Simulation summary

Task: estimate the TASK on r²SCAN geometries result for F-doped In2O3 (Ia-3, 9.5×10²⁰ cm⁻³, 2.08% of O sites substituted) (periodic array of neutral dopants, at the undoped r2SCAN lattice, no spin-orbit coupling) (remark: the same calculation in HSE06 missed its lab check).
Answer: E_F − E_VBM 3.701 eV, increase in the optical absorption threshold energy 1.046 eV, electron optical effective mass 0.398 m_e and unscreened free-carrier plasma energy 1.82 eV

Task: estimate the LAK on r²SCAN geometries result for GaAs (F-43m) with Te on 1.56% of the As sites (3.4×10²⁰ cm⁻³) (periodic array of neutral dopants, at the undoped r2SCAN lattice, no spin-orbit coupling) (remark: the same calculation in HSE06 missed its lab check; the sampled k-points may miss some valleys).
Answer: E_F − E_VBM 1.891 eV, increase in the optical absorption threshold energy 0.520 eV, electron optical effective mass 0.191 m_e and unscreened free-carrier plasma energy 1.57 eV

Q: What does TASK on r²SCAN geometries give for ZnO (P63mc) with I on 2.78% of the O sites (1.2×10²¹ cm⁻³) (periodic array of neutral dopants, at the undoped r2SCAN lattice, no spin-orbit coupling) (remark: the same calculation in HSE06 missed its lab check)?
A: The E_F − E_VBM is 3.145 eV, the increase in the optical absorption threshold energy is 1.219 eV, the electron optical effective mass is 0.456 m_e and the unscreened free-carrier plasma energy is 1.88 eV.

Q: What does LAK on r²SCAN geometries give for phosphorus-doped SiGe (F-43m) with a dopant concentration of 7.3×10²⁰ atoms/cm³ (3.12% of the germanium replaced) (ordered alloy, periodic array of neutral dopants, at the undoped r2SCAN lattice, no spin-orbit coupling) (remark: the same calculation in HSE06 missed its lab check)?
A: The E_F − E_VBM is 1.307 eV, the electron optical effective mass is 0.398 m_e and the unscreened free-carrier plasma energy is 1.59 eV.

Q: What does LAK on r²SCAN geometries give for cubic In2O3 (Ia-3) doped with 1.9×10²¹ cm⁻³ Mo (6.25% of the In sites) (periodic array of neutral dopants, site beside 6 O, at the undoped r2SCAN lattice, site symmetry -3, no spin-orbit coupling) (remark: the same calculation in HSE06 missed its lab check; another form is close in energy, and other methods may prefer it; dopant states pin the Fermi level, so the carrier count is an estimate)?
A: The E_F − E_VBM is 2.446 eV and the increase in the optical absorption threshold energy is 0.514 eV.

Task: estimate the r²SCAN result for silicon-doped InP (F-43m) with a dopant concentration of 7.3×10²⁰ atoms/cm³ (3.7% of the indium replaced) (periodic array of neutral dopants, at the undoped r2SCAN+rVV10 lattice, no spin-orbit coupling) (remark: the same calculation in HSE06 missed its lab check; the band is ill-defined at some k-points; the Fermi level is uncertain; the sampled k-points may miss some valleys).
Answer: E_F − E_VBM 1.915 eV and increase in the optical absorption threshold energy 0.926 eV

Q: What does TASK on r²SCAN geometries give for silicon-doped GaAs (F-43m) with a dopant concentration of 3.4×10²⁰ atoms/cm³ (1.56% of the gallium replaced) (periodic array of neutral dopants, at the undoped r2SCAN lattice, no spin-orbit coupling) (remark: the same calculation in HSE06 missed its lab check; the sampled k-points may miss some valleys)?
A: The E_F − E_VBM is 2.051 eV, the increase in the optical absorption threshold energy is 0.561 eV, the electron optical effective mass is 0.191 m_e and the unscreened free-carrier plasma energy is 1.57 eV.

Task: estimate the r²SCAN result for cubic In2O3 (Ia-3) doped with 1.9×10²¹ cm⁻³ Hf (6.25% of the In sites) (periodic array of neutral dopants, site beside 6 O, at the undoped r2SCAN lattice, site symmetry 2, no spin-orbit coupling) (remark: the same calculation in HSE06 missed its lab check; another form is close in energy, and other methods may prefer it).
Answer: E_F − E_VBM 3.415 eV, increase in the optical absorption threshold energy 1.792 eV, electron optical effective mass 0.481 m_e and unscreened free-carrier plasma energy 2.34 eV

Q: What does r²SCAN give for cubic In2O3 (Ia-3) doped with 1.9×10²¹ cm⁻³ Cl (4.17% of the O sites) (periodic array of neutral dopants, at the undoped r2SCAN lattice, no spin-orbit coupling) (remark: the same calculation in HSE06 missed its lab check)?
A: The E_F − E_VBM is 3.358 eV, the increase in the optical absorption threshold energy is 1.736 eV, the electron optical effective mass is 0.467 m_e and the unscreened free-carrier plasma energy is 2.37 eV.

Q: What does r²SCAN give for SiGe (F-43m) with Bi on 3.7% of the Ge sites (8.7×10²⁰ cm⁻³) (ordered alloy, periodic array of neutral dopants, at the undoped r2SCAN lattice, no spin-orbit coupling) (remark: the same calculation in HSE06 missed its lab check)?
A: The E_F − E_VBM is 0.977 eV, the electron optical effective mass is 0.379 m_e and the unscreened free-carrier plasma energy is 1.78 eV.

Q: What does r²SCAN give for InGaZnO4 (R3m) with Sn on 11.1% of the In sites (1.4×10²¹ cm⁻³) (crystal with Ga and Zn in separate layers, periodic array of neutral dopants, at the undoped r2SCAN lattice, no spin-orbit coupling) (remark: the same calculation in HSE06 missed its lab check)?
A: The E_F − E_VBM is 2.940 eV, the increase in the optical absorption threshold energy is 1.204 eV, the electron optical effective mass is 0.471 m_e and the unscreened free-carrier plasma energy is 2.00 eV.

Task: estimate the LAK on r²SCAN geometries result for monoclinic β-Ga2O3 (C2/m) with 2.5% of the Ga atoms replaced by Ta (9.5×10²⁰ cm⁻³) (periodic array of neutral dopants, site beside 6 O, at the undoped r2SCAN lattice, no spin-orbit coupling) (remark: the same calculation in HSE06 missed its lab check).
Answer: E_F − E_VBM 4.328 eV, increase in the optical absorption threshold energy 1.085 eV, electron optical effective mass 0.436 m_e and unscreened free-carrier plasma energy 1.73 eV

Q: What does TASK on r²SCAN geometries give for antimony-doped Si3Ge (P-4m2) containing 2.5×10²⁰ cm⁻³ of substitutional Sb_Si (0.694% of that sublattice) (ordered alloy, periodic array of neutral dopants, site beside 2 Si and 2 Ge, at the undoped r2SCAN lattice, site symmetry mm2, no spin-orbit coupling) (remark: the same calculation in HSE06 missed its lab check; another form is close in energy, and other methods may prefer it; the sampled k-points may miss some valleys)?
A: The E_F − E_VBM is 1.033 eV, the electron optical effective mass is 0.443 m_e and the unscreened free-carrier plasma energy is 0.884 eV.

Q: What does HSE06 on r²SCAN geometries give for zinc-blende SiC (3C, F-43m) containing 7.6×10²⁰ As atoms/cm³ in place of 1.56% of the C atoms (periodic array of neutral dopants, at the undoped r2SCAN lattice, no spin-orbit coupling) (remark: this method missed its lab check; the Fermi level is uncertain)?
A: The E_F − E_VBM is 2.508 eV.

Q: What does HSE06 on r²SCAN geometries give for Se-doped GaAs (F-43m, 6.25% of As sites substituted, 1.4×10²¹ cm⁻³) (periodic array of neutral dopants, at the undoped r2SCAN lattice, no spin-orbit coupling) (remark: this method missed its lab check; the Fermi level is uncertain; the sampled k-points may miss some valleys)?
A: The E_F − E_VBM is 2.142 eV and the increase in the optical absorption threshold energy is 0.899 eV.

Task: estimate the r²SCAN result for monoclinic β-Ga2O3 (C2/m) with 8.33% of the Ga atoms replaced by Zr (3.2×10²¹ cm⁻³) (periodic array of neutral dopants, site beside 6 O, at the undoped r2SCAN lattice, no spin-orbit coupling) (remark: the same calculation in HSE06 missed its lab check; the Fermi level is uncertain).
Answer: E_F − E_VBM 4.914 eV and increase in the optical absorption threshold energy 1.964 eV

Task: estimate the r²SCAN result for hexagonal ZnO (P63mc) with B substituting for 6.25% of the Zn atoms (2.6×10²¹ cm⁻³) (periodic array of neutral dopants, at the undoped r2SCAN lattice, no spin-orbit coupling) (remark: the same calculation in HSE06 missed its lab check; the Fermi level is uncertain).
Answer: E_F − E_VBM 2.620 eV and increase in the optical absorption threshold energy 1.618 eV

Task: estimate the TASK on r²SCAN geometries result for R3m-phase InGaZnO4 doped on the Ga site at W/(W + Ga) = 25 at.% (3.1×10²¹ W atoms/cm³) (crystal with Ga and Zn in separate layers, periodic array of neutral dopants, at the undoped r2SCAN lattice, site symmetry m, no spin-orbit coupling) (remark: the same calculation in HSE06 missed its lab check; another form is close in energy, and other methods may prefer it; dopant states pin the Fermi level, so the carrier count is an estimate).
Answer: E_F − E_VBM 3.365 eV and increase in the optical absorption threshold energy 0.669 eV

Q: What does HSE06 on r²SCAN geometries give for ZnO (P63mc) with F on 6.25% of the O sites (2.6×10²¹ cm⁻³) (periodic array of neutral dopants, at the undoped r2SCAN lattice, no spin-orbit coupling) (remark: this method missed its lab check)?
A: The E_F − E_VBM is 3.922 eV, the increase in the optical absorption threshold energy is 1.646 eV, the electron optical effective mass is 0.539 m_e and the unscreened free-carrier plasma energy is 2.60 eV.

Task: estimate the TASK on r²SCAN geometries result for hexagonal GaN (P63mc) with Se substituting for 2.78% of the N atoms (1.2×10²¹ cm⁻³) (periodic array of neutral dopants, at the undoped r2SCAN lattice, no spin-orbit coupling) (remark: the same calculation in HSE06 missed its lab check).
Answer: E_F − E_VBM 4.233 eV, increase in the optical absorption threshold energy 1.438 eV, electron optical effective mass 0.452 m_e and unscreened free-carrier plasma energy 1.93 eV

Task: estimate the TASK on r²SCAN geometries result for R3m-phase InGaZnO4 doped on the Zn site at Lu/(Lu + Zn) = 25 at.% (3.1×10²¹ Lu atoms/cm³) (crystal with Ga and Zn in separate layers, periodic array of neutral dopants, at the undoped r2SCAN lattice, no spin-orbit coupling) (remark: the same calculation in HSE06 missed its lab check).
Answer: E_F − E_VBM 4.967 eV, increase in the optical absorption threshold energy 2.304 eV, electron optical effective mass 0.649 m_e and unscreened free-carrier plasma energy 2.55 eV

Task: estimate the r²SCAN result for hexagonal GaN (P63mc) with Sn substituting for 6.25% of the Ga atoms (2.7×10²¹ cm⁻³) (periodic array of neutral dopants, at the undoped r2SCAN lattice, no spin-orbit coupling) (remark: the same calculation in HSE06 missed its lab check; the Fermi level is uncertain).
Answer: E_F − E_VBM 3.808 eV and increase in the optical absorption threshold energy 1.807 eV

Q: What does TASK on r²SCAN geometries give for SiGe (F-43m) with Bi on 1.56% of the Ge sites (3.7×10²⁰ cm⁻³) (ordered alloy, periodic array of neutral dopants, at the undoped r2SCAN lattice, no spin-orbit coupling) (remark: the same calculation in HSE06 missed its lab check)?
A: The E_F − E_VBM is 1.169 eV.

Task: estimate the LAK on r²SCAN geometries result for P-doped SnO2 (P42/mnm, 6.25% of Sn sites substituted, 1.7×10²¹ cm⁻³) (periodic array of neutral dopants, at the undoped r2SCAN lattice, no spin-orbit coupling) (remark: the same calculation in HSE06 missed its lab check; the Fermi level is uncertain).
Answer: E_F − E_VBM 3.256 eV and increase in the optical absorption threshold energy 1.304 eV

Q: What does r²SCAN give for Ga-site-doped InGaZnO4 (R3m, Si/(Si + Ga) = 6.25 at.%, N_Si = 7.7×10²⁰ cm⁻³) (crystal with Ga and Zn in separate layers, periodic array of neutral dopants, at the undoped r2SCAN lattice, no spin-orbit coupling) (remark: the same calculation in HSE06 missed its lab check)?
A: The E_F − E_VBM is 2.743 eV, the increase in the optical absorption threshold energy is 1.003 eV, the electron optical effective mass is 0.391 m_e and the unscreened free-carrier plasma energy is 1.64 eV.

Q: What does r²SCAN give for InGaZnO4 (R3m) with Zr on 6.25% of the Zn sites (7.7×10²⁰ cm⁻³) (crystal with Ga and Zn in separate layers, periodic array of neutral dopants, at the undoped r2SCAN lattice, no spin-orbit coupling) (remark: the same calculation in HSE06 missed its lab check)?
A: The E_F − E_VBM is 3.193 eV, the increase in the optical absorption threshold energy is 1.471 eV, the electron optical effective mass is 0.501 m_e and the unscreened free-carrier plasma energy is 2.05 eV.

Q: What does r²SCAN give for monoclinic β-Ga2O3 (C2/m) with 1.11% of the O atoms replaced by F (6.3×10²⁰ cm⁻³) (periodic array of neutral dopants, site beside 3 Ga (1 of them tetrahedral), at the undoped r2SCAN lattice, site symmetry m, no spin-orbit coupling) (remark: the same calculation in HSE06 missed its lab check; another form is close in energy, and other methods may prefer it)?
A: The E_F − E_VBM is 3.759 eV, the increase in the optical absorption threshold energy is 0.802 eV, the electron optical effective mass is 0.390 m_e and the unscreened free-carrier plasma energy is 1.50 eV.

Task: estimate the TASK on r²SCAN geometries result for tellurium-doped InP (F-43m) with a dopant concentration of 3.1×10²⁰ atoms/cm³ (1.56% of the phosphorus replaced) (periodic array of neutral dopants, at the undoped r2SCAN+rVV10 lattice, no spin-orbit coupling) (remark: the same calculation in HSE06 missed its lab check; the sampled k-points may miss some valleys).
Answer: E_F − E_VBM 2.448 eV, increase in the optical absorption threshold energy 0.705 eV, electron optical effective mass 0.267 m_e and unscreened free-carrier plasma energy 1.26 eV

Q: What does LAK on r²SCAN geometries give for silicon-doped InP (F-43m) with a dopant concentration of 3.1×10²⁰ atoms/cm³ (1.56% of the indium replaced) (periodic array of neutral dopants, at the undoped r2SCAN+rVV10 lattice, no spin-orbit coupling) (remark: the same calculation in HSE06 missed its lab check; the Fermi level is uncertain; the sampled k-points may miss some valleys)?
A: The E_F − E_VBM is 2.300 eV and the increase in the optical absorption threshold energy is 0.782 eV.

Q: What does TASK on r²SCAN geometries give for Nb-doped SnO2 (P42/mnm, 6.25% of Sn sites substituted, 1.7×10²¹ cm⁻³) (periodic array of neutral dopants, at the undoped r2SCAN lattice, no spin-orbit coupling) (remark: the same calculation in HSE06 missed its lab check; dopant states pin the Fermi level, so the carrier count is an estimate)?
A: The E_F − E_VBM is 3.153 eV and the increase in the optical absorption threshold energy is 0.538 eV.

Task: estimate the r²SCAN result for monoclinic β-Ga2O3 (C2/m) with 5.56% of the O atoms replaced by F (3.2×10²¹ cm⁻³) (periodic array of neutral dopants, site beside 3 Ga (1 of them tetrahedral), at the undoped r2SCAN lattice, site symmetry m, no spin-orbit coupling) (remark: the same calculation in HSE06 missed its lab check; another form is close in energy, and other methods may prefer it).
Answer: E_F − E_VBM 4.645 eV, increase in the optical absorption threshold energy 1.695 eV, electron optical effective mass 0.598 m_e and unscreened free-carrier plasma energy 2.70 eV

Task: estimate the HSE06 on r²SCAN geometries result for monoclinic β-Ga2O3 (C2/m) with 2.78% of the O atoms replaced by H (1.6×10²¹ cm⁻³) (periodic array of neutral dopants, site beside 3 Ga (1 of them tetrahedral), at the undoped r2SCAN lattice, site symmetry m, no spin-orbit coupling) (remark: this method missed its lab check; another form is close in energy, and other methods may prefer it; the Fermi level is uncertain).
Answer: E_F − E_VBM 5.338 eV and increase in the optical absorption threshold energy 1.213 eV